| Formula | Space group | System | Functional | Remark | Electron affinity (EA) [eV] |
|---|---|---|---|---|---|
| HfTeSe4 | - | sulfur-on-selenium substitution (next to 2 Hf and 1 Te) in a sheet, 1 in 24 | PBEsol | - | 4.52 |
| Cd4S3Te(010) surface | Cm | 4.2 Å film | PBEsol | - | 3.61 |
| K2OsBr6 | C2/m | (001) surface, 11.9 Å film | HSE12 | - | 4.45 |
| MgZrN2(100) surface | Pnma | 9.6 Å film | r2SCAN+D3(BJ)-ATM | - | 2.08 |
| CoCl3 | - | two-dimensional crystal | LDA | - | 5.65 |
| Ba2Bi2O2Te3(010) surface | C2/m | 8.7 Å film | optPBE-vdW | - | 3.37 |
| SnSSe | P63mc | sheet, 2 layers | LDA | doubtful | 5.93 |
| La2PAs(110) surface | P4/mmm | 9.1 Å film | HSE06 | doubtful: this k-mesh is coarse for a metal | 3.70 |
| MgZn2S2Te(010) surface | Imm2 | 10.2 Å film | rev-vdW-DF2 | - | 4.03 |
| MgZn2N2 | P-3m1 | (11-20) surface, 6.6 Å film | LDA | - | 4.03 |
| BaWN3(010) surface | C2/m | 5.8 Å film | HSE06 | - | 1.65 |
| FeAsSe(010) surface | P21/c | 8.7 Å film | HISS | - | 4.53 |